{"formula": "Hf₄PSi", "sg": "P4/mcc", "xc": "PET-OMAD-S (machine-learned potential)", "remark": "without LO-TO splitting", "top optical phonon [cm-1]": 341}
{"formula": "TiVWMn", "sg": "F-43m", "xc": "MACE-MPA-0 (machine-learned potential)", "remark": "without LO-TO splitting", "top optical phonon [cm-1]": 248}
{"formula": "CsMo₃Te₃", "sg": "P6₃/m", "xc": "SevenNet-l3i5+D3(BJ) (machine-learned potential)", "remark": "without LO-TO splitting", "top optical phonon [cm-1]": 250}
{"formula": "AsHgSbSn₃", "sg": "P2₁/m", "xc": "PBEsol", "remark": "without LO-TO splitting", "top optical phonon [cm-1]": 146}
{"formula": "MgPt₈", "sg": "I4/mmm", "xc": "PBEsol", "remark": "without LO-TO splitting", "top optical phonon [cm-1]": 303}
{"formula": "BaIn3Bi2", "sg": "C2/m", "xc": "r2SCAN", "remark": "without LO-TO splitting", "top optical phonon [cm-1]": 144}
{"formula": "NiRhVZn", "sg": "P4mm", "xc": "PBEsol", "remark": "without LO-TO splitting", "top optical phonon [cm-1]": 284}
{"formula": "Au5Cu6Zn", "sg": "Immm", "xc": "PBEsol", "remark": "without LO-TO splitting", "top optical phonon [cm-1]": 208}